Calculated properties

optB88-vdW//r2SCAN+rVV10 run on Cu (111), bare, reaction Zr(NMe2)4 → Zr(NMe2)3* + NMe2* (Zr(NMe2)4 = tetrakis(dimethylamido)zirconium), simulation cell cross-section 0.88 nm² (remark: not checked against measurements) finished: reaction energy (from the separated reactants to the adsorbed products, with the surface annealed) = -1.48 eV
B3LYP-D4/C-PCM with no outer waters run on aqueous C2H6NO2⁺, singlet, protonated at O on N, amide N and carbonyl O; ligand, in any protonation state: acetohydroxamate finished: O-H bond length of the most positive H = 0.979 Å, zero-point energy = 236.6 kJ/mol
PBEsol on HSE06 geometries run on MgO (Fm-3m), vacancy of Mg, charge +2, spin 2, about D4h symmetry, nucleus: O with 5 Mg at 2.13 to 2.25 Å, with the most spin, mean of 4 alike (remark: HSE06, which gave the structure, may spread the hole too far; not a gapped ground state in this method) finished: isotropic ¹⁷O hyperfine coupling a = -6.19 MHz, axial ¹⁷O hyperfine coupling b (A∥ = a + 2b) = -15.4 MHz, quadrupole coupling eQVzz/h of ¹⁷O = -7.02 MHz, net spin on the atom (in its Voronoi cell) = 0.512 electrons
DFT (r2SCAN) run on 4H-SiC (P6_3mc, hexagonal), complex formed by Cl at the C position and P at the C position, 4H polytype, charge -1, C1 symmetry, local vibrational mode: the 2nd highest of 2, in a phonon gap (remark: its lab check passed, but had no case like this) finished: harmonic wavenumber = 646 cm-1
RPBE-D3(0) on r2SCAN+rVV10 geometries run on one O atom on free-standing monolayer 1H-MoS2 with O in place of one S of the upper face (remark: barely checked against measurements) finished: binding energy (at its deepest site, against the free atom, positive if bound) = 3.42 eV, energy relative to ½ O2 (at its deepest site) = -0.54 eV, energy relative to an adatom on the pristine sheet (at its deepest site) = -0.01 eV
harmonic transition-state theory on r2SCAN+rVV10//rev-vdW-DF2 run on CHOH dissociation into CH and OH on the Si-terminated (011) surface of PtSi (lattice axes b < a < c) (remark: the same calculation in rev-vdW-DF2 missed its lab check on barriers) finished: log10 of the forward rate constant in s⁻¹ (200 °C) = 5.1, log10 of the forward rate constant in s⁻¹ (300 °C) = 6.3, log10 of the forward rate constant in s⁻¹ (400 °C) = 7.2
r2SCAN ΔSCF on r2SCAN+rVV10 geometries run on bare (0001)-oriented ruthenium surface, Hf atom (bonded to 4 N, and to 2 Ru of the surface) of intact adsorbed Hf(NEtMe)4, adsorbate coverage of 0.63 per nm² (remark: its lab check passed, but had no case like this; its calibration, in a metal, may not carry over; less sure for a transition metal in a compound) finished: core-level Hf 4f7/2 binding energy (from the Fermi level, calibrated to one measured line) = 15.22 eV
transition-state theory on r2SCAN+rVV10 run on bare Mo(110), reaction [C5H14NSi]* + Mo(MeCp)(CO)2(NO) → MeCp* + [C5H14NSi]Mo(CO)2(NO)* (Mo(MeCp)(CO)2(NO) = dicarbonyl(methylcyclopentadienyl)(nitrosyl)molybdenum) at a full inhibitor layer of (dimethylamino)trimethylsilane (bound by SiMe3(NMe2) → SiC5H14N* + ½ H2; 2.0 per nm²), 1.54 nm² cell, gas at 10 Pa (remark: not checked against measurements; from a constrained structure, not a true saddle; with estimated vibrations) finished: log10 of the prefactor of the reaction from the adsorbed state in s⁻¹ (250 °C) = 9.3, log10 of the rate constant of the reaction from the adsorbed state in s⁻¹ (250 °C) = -11.7
hybrid DFT (HSE06) run on an O vacancy holding one H in amorphous InGaZnO4 (remark: a learned potential made the glass; not checked against measurements) finished: standard deviation over sites of the reaction energy per H of filling the vacancy from H2 gas (charge 0 when empty and +1 when filled, Fermi level at the conduction band minimum) = 0.36 eV, standard deviation over sites of the reaction energy per H of filling the vacancy from H2 gas (charge +2 when empty and +1 when filled, Fermi level at the conduction band minimum) = 0.43 eV
HSE06 on r2SCAN geometries run on single La impurity atom in amorphous BN with sp² bonding, q = +1 e, Fermi level in mid-gap, arithmetic mean over the global-minimum sites of the cells (remark: not checked against measurements; the glass is a bond-switching model; the glass settled further in some cells) finished: solution energy (against a free La atom) = -7.13 eV
binary-encounter-Bethe (BEB) theory on Hartree-Fock orbitals with an ωB97M-V threshold run on gaseous SiMe3(NEtMe), name: (ethylmethylamino)trimethylsilane (remark: not checked against measurements) finished: electron-impact ionization rate coefficient (Maxwellian electrons, kT = 2 eV) = 5.8e-16 m³/s, electron-impact ionization rate coefficient (Maxwellian electrons, kT = 3 eV) = 4.2e-15 m³/s, electron-impact ionization rate coefficient (Maxwellian electrons, kT = 5 eV) = 2.7e-14 m³/s, electron-impact ionization rate coefficient (Maxwellian electrons, kT = 10 eV) = 1.5e-13 m³/s
rev-vdW-DF2 run on transition state for H penetration into the Rh(111) surface, the most weakly bound atom of an adsorbed layer of 14.2 H atoms/nm² (8 per cell), with the others left on the surface, between its most stable site up to 2.15 Å deep and that 2.15 to 4.3 Å deep finished: vibrational frequency of H in the fixed host (lower of two modes across the path) = 1616 cm⁻¹, vibrational frequency of H in the fixed host (higher of two modes across the path) = 1620 cm⁻¹